KSr₂Ni₅Ge₅ [P4/nmm]
functional: GGA-PBEsol
density: 5.64 g/cm³
energy above competing phases: 27 meV/atom
states at Fermi level: 0.62 per eV per atom

Li₂MgBr₄ [Cmmm]
functional: r2SCAN+rVV10
density: 3.69 g/cm³
energy above competing phases: -1 meV/atom
cohesive energy: 3.30 eV/atom

BiSbO3 [P21212]
functional: r²SCAN
net magnetic moment: 0.0 μB per atom

GaIrO₄ [Cmmm]
functional: r²SCAN
shear modulus: 109 GPa
Young's modulus: 283 GPa